First-principles data

Formula & Case & Method & Remark & Result \\
\hline
reaction Ru(hfac)* → Ru(CF3C(O)CC(CF3)O)* + H* on Ru(0001) & hfac: hexafluoroacetylacetonate & RPBE//rev-vdW-DF2 & - & activation energy (E_a) relative to the adsorbed reactant state 0.32 eV \\
MoF5(a) → MoF4(a) + F(a) on the Mo(321) facet & - & optB88-vdW//rev-vdW-DF2 & the same calculation in rev-vdW-DF2 missed its lab check; it probably has a faster way to split & activation energy (E_a) relative to the adsorbed reactant state 0.01 eV; TS energy vs. gas-phase reactant -4.79 eV \\